When SrCoTeO5(110) (space group C2/c) (10.4-Å-thick slab) is calculated with SevenNet-l3i5 (machine-learned potential), the surface energy per unit area is 0.6 J m-2. We ran PET-MAD-S 1.6 (machine-learned potential) on Hf2ZrN(110) (space group Pnna) (9.4-Å-thick slab) and found that its surface energy per unit area is 2.2 J m-2. We ran DFT-PBEsol on BaI4(100) (space group P-1) (17.2-Å-thick slab) and found that its surface energy per unit area is 0.1 J m-2. When ZrRh8Sb2(001) (space group Immm) (18.2-Å-thick slab) is calculated with DFT-r2SCAN, the surface energy per unit area is 1.8 J m-2. We ran DFT (LDA) on ordered Cd0.2Hg0.8Se0.4Te0.6(11-20) (space group R3m) (9.0-Å-thick slab) and found that its surface energy per unit area is 0.3 J m-2. When Hf2Rh2Au(100) (space group P4/mbm) (11.0-Å-thick slab) is calculated with optB86b-vdW (remark: doubtful: it includes the strain energy of another functional's geometry), the surface energy per unit area is 2.0 J m-2. When the (010) surface of Y5ScN6 (space group C2/m) (5.1 Å film) is calculated with PET-OMat-S+D3(BJ) (machine-learned potential), the surface energy per unit area is 2.7 J m-2. We ran DFT-PBEsol on the (010) surface of InGeTe3 (space group P21/m) (6.4 Å film) and found that its surface energy per unit area is 0.4 J m-2. When the (11-20) surface of InAl3P2Sb2 (space group P3m1) (10.4 Å film) is calculated with DFT (LDA) (remark: doubtful: it includes the strain energy of another functional's geometry), the surface energy per unit area is 0.6 J m-2. We ran r2SCAN+SOC on Pt3Te2(10-10) (space group R32) (7.8-Å-thick slab) (remark: doubtful: it includes the strain energy of another functional's geometry) and found that its surface energy per unit area is 0.7 J m-2. When Pd4Ni5(110) (space group I4/mmm) (11.0-Å-thick slab) is calculated with SOGGA (remark: doubtful: it includes the strain energy of another functional's geometry), the surface energy per unit area is 2.1 J m-2. We ran PET-OMAD-S (machine-learned potential) on ordered Rb0.5K2.5P(11-20) (space group P3m1) (5.7-Å-thick slab) and found that its surface energy per unit area is 0.1 J m-2.